monoclinic NbSn₂VSe₈ (space group P2/m, No. 10), at the lattice parameters of VSn₂NbS₈ by PBE+D3(BJ) => net magnetic moment 0.10 μB per atom
trigonal Fe₅La₃GeO₁₄ (space group P3, No. 143) by r2SCAN meta-GGA => net magnetic moment 0.22 μB per atom